DFT results

PBE gives the (0001) surface of LaY in P63/mmc a γ_surf of 0.8 J/m2.

r2SCAN gives the (01-12) face of rhombohedral Ga1 Ir3 La2 in R-3m, No. 166 a γ_surf of 1.2 J/m2.

DD-RSH-CAM, with the vacuum from r2SCAN+rVV10 predicts that the (001) face of tetragonal Cl2 F2 Hg1 K2 in I4/mmm, No. 139 has a DD-RSH-CAM ionization potential of 8.82 eV and an EA (DD-RSH-CAM) of 2.69 eV.

PBE gives the (110) face of tetragonal Ba1 In3 Y2 in P4/mmm, No. 123 an electron work function of 3.2 eV.

r2SCAN+rVV10 predicts that the (001) face of TiAl3-type Pd3In in I4/mmm, No. 139 has a γ_surf of 1.9 J/m2.

r2SCAN gives cubic Ca1 Ni4 Y1 in F-43m, No. 216 a maximum atomic magnetic moment μ_max of 0.11 Bohr magnetons, a Js of 0.04 T and an abs(P(EF)) of 28 %.

VASP (PBEsol with hybrid band edges) gives aluminum-doped 4H-SiC with a doping concentration of 10^20.4 cm⁻³, grown at 2200 °C, an anion share of 1 and a hydrogen pressure of 10^−0.5 bar (remark: hydrogen from H2 or its compound with the anion, whichever gives it the lower chemical potential) a base-10 logarithm of the hole concentration per cm³ of 18.08, an acceptor ionization energy of 0.354 eV and a supersaturation of the dopant of 0.0354 eV.

Our DFT code (PBEsol) predicts that MoTe2: monolayer MoTe2 with 3 Mo added, structure 42ba8f has a ΔE vs. initial structure of -0.83 eV.